formula  system  theory  remark  standard Gibbs energy change at 25 °C [kJ/mol]
aqueous conversion of [Zr(C4H4O4)(OH)2(H2O)2] (distorted octahedral, singlet, ligand bound by 2 carboxyl O) to [Zr(C4H5O4)(OH)3(H2O)2] (octahedral, singlet, ligand bound by 1 carboxyl O, protonated at carboxyl O)  balanced by liquid water; ligand, in any protonation state: succinate  LC-ωPBE-D3(BJ)/SMD//B3LYP-D4 with no outer waters  not checked against measurements  3.1
aqueous conversion of [WCl(OH)5]²⁻ (octahedral, triplet) to [WOCl(OH)3]²⁻ (trigonal bipyramidal, singlet)  H₂O(l) used to balance the equation  ωB97M-V/SMD//B3LYP-D4 with no outer waters  not checked against measurements  39.4
aqueous conversion of [Pd(SO4)2(H2O)2]²⁻ (square planar, singlet, ligand bound by 2 sulfuryl O) to [Pd(SO4)2(H2O)]²⁻ (square planar, singlet, ligand bound by 3 sulfuryl O)  balanced by liquid water; ligand, in any protonation state: sulfate  r2SCAN-D4/SMD//B3LYP-D4 with no outer waters  not checked against measurements  -2.4
aqueous conversion of [Ru(C2H4NO2)(OH)3(H2O)] (octahedral, triplet, ligand bound by 1 amine N and 1 carboxyl O) to [Ru(C2H4NO2)(OH)3(H2O)2] (octahedral, singlet, ligand bound by 1 amine N)  balanced by liquid water; ligand, in any protonation state: glycinate  LC-ωPBE-D3(BJ)/SMD//B3LYP-D4 with no outer waters  not checked against measurements  64.7